Calculated properties

Formula; Symmetry; Case; Method; Remark; Result
α-quartz silicon dioxide; -; pair made of a C substitutional on O and a H interstitial defect, charge 0, spin 1/2, about C1 symmetry, nucleus: O with 2 Si at 1.61 to 1.62 Å, 2.79 Å from the atom with the most spin; r2SCAN on HSE06 geometries; -; "¹⁷O quadrupolar coupling constant C_Q -4.83 MHz; Voronoi spin population of the atom 0.022 electrons"
monoclinic zirconium dioxide; P2_1/c, No. 14; C substitutional on O, charge +3, spin 1/2, on the O site with 3 Zr at a mean 2.09 Å, about C1 symmetry, nucleus: O with 1 C at 1.38 Å and 2 Zr at 2.21 to 2.23 Å, 1.38 Å from the atom with the most spin; r2SCAN on HSE06 geometries; -; "¹⁷O quadrupolar coupling constant C_Q -7.21 MHz; Voronoi spin population of the atom 0.104 electrons"
α-aluminum oxide; R-3c, No. 167; pair made of a H interstitial defect and an O interstitial, charge 0, spin 1/2, about C1 symmetry, nucleus: O with 2 Al at 1.80 to 1.89 Å and 1 O at 1.86 Å, part of the defect and with the most spin; r2SCAN on HSE06 geometries; this charge is never the stable one; "¹⁷O quadrupolar coupling constant C_Q -7.75 MHz; Voronoi spin population of the atom 0.576 electrons"
monoclinic hafnia; -; Ru substitutional on Hf, charge 0, spin 1, about C1 symmetry, nucleus: O with 1 Ru at 1.95 Å and 2 Hf at 2.07 to 2.09 Å, 1.95 Å from the atom with the most spin; r2SCAN on HSE06 geometries; -; "¹⁷O quadrupolar coupling constant C_Q -4.65 MHz; Voronoi spin population of the atom 0.042 electrons"
HfZrO4 (HZO); Pc, No. 7; pair made of an Al substitutional on Zr and an O-site vacancy, polar orthorhombic phase, Hf and Zr in alternate (001) planes, charge +2, spin 1/2, on the O site with 2 Hf and 2 Zr at a mean 2.19 Å, about C1 symmetry, nucleus: O with 1 Al at 1.95 Å, 1 Hf at 2.34 Å and 1 Zr at 2.51 Å, with the most spin; r2SCAN on HSE06 geometries; -; "¹⁷O quadrupolar coupling constant C_Q -11.5 MHz; Voronoi spin population of the atom 0.720 electrons"
rutile titania; -; F substitutional on O, charge 0, spin 1/2, about Cs symmetry, nucleus: O with 3 Ti at 1.88 to 1.98 Å, 1.98 Å from the atom with the most spin; r2SCAN on HSE06 geometries; the sign means little, as η is near 1; ¹⁷O quadrupolar coupling constant C_Q 1.09 MHz
zircon-type hafnium orthosilicate; -; O-site vacancy, charge +1, spin 1/2, about Cs symmetry, nucleus: O with 1 Si at 1.66 Å and 2 Hf at 2.14 to 2.26 Å, 3.88 Å from the atom with the most spin; HSE06; "this charge is never the stable one; the sign means little, as η is near 1"; "¹⁷O quadrupolar coupling constant C_Q 3.77 MHz; η_Q 0.93"
InGaZnO4; P2/m; Fe on Ga's site, Ga and Zn ordered in rows, charge +1, spin 2, about Cs symmetry, nucleus: O with 1 Fe at 1.81 Å and 3 In at 2.33 to 2.34 Å, 1.81 Å from the atom with the most spin; r2SCAN on HSE06 geometries; -; "¹⁷O quadrupolar coupling constant C_Q -5.01 MHz; Voronoi spin population of the atom 0.050 electrons"
wurtzite zinc(II) oxide; P6_3mc, No. 186; As substitutional on O, charge +1, spin 1, about C1 symmetry, nucleus: O with 4 Zn at 1.93 to 2.00 Å, 3.26 Å from the atom with the most spin, mean of 3 alike; r2SCAN on HSE06 geometries; -; "¹⁷O quadrupolar coupling constant C_Q -0.95 MHz; Voronoi spin population of the atom 0.060 electrons"
β-silicon nitride; -; pair made of a C substitutional on Si and an O substitutional on N, charge 0, spin 1/2, on the N site with 3 Si at a mean 1.73 Å, about Cs symmetry, nucleus: O with 2 Si at 1.64 Å, part of the defect, 2.79 Å from the atom with the most spin; r2SCAN on HSE06 geometries; -; "¹⁷O quadrupolar coupling constant C_Q -5.51 MHz; Voronoi spin population of the atom 0.001 electrons"
beta-gallium(III) oxide; C2/m, No. 12; W substitutional on Ga, charge +2, spin 1/2, on the Ga site with 6 O at a mean 2.00 Å, about Cs symmetry, nucleus: O with 3 Ga at 1.91 to 2.12 Å and 1 W at 2.07 Å, 2.07 Å from the atom with the most spin, mean of 2 alike; r2SCAN on HSE06 geometries; -; "¹⁷O quadrupolar coupling constant C_Q -2.09 MHz; Voronoi spin population of the atom 0.038 electrons"
bixbyite yttria; -; oxygen divacancy, charge +1, spin 1/2, about C2 symmetry, nucleus: O with 4 Y at 2.25 to 2.36 Å, 4.72 Å from the atom with the most spin, mean of 2 alike; r2SCAN on HSE06 geometries; -; "¹⁷O quadrupolar coupling constant C_Q 0.53 MHz; Voronoi spin population of the atom 0.020 electrons"